With r2SCAN+rVV10, we obtain for C$_8$H$_5$BrO$_4$ (P$\bar{1}$) a shear modulus of 9.7 GPa, a Young's modulus of 24.8 GPa, a Poisson ratio of 0.29, a density of 2.14 g/cm³, a hydrostatic bulk modulus of 13.7 GPa and a universal anisotropy index of 6.2.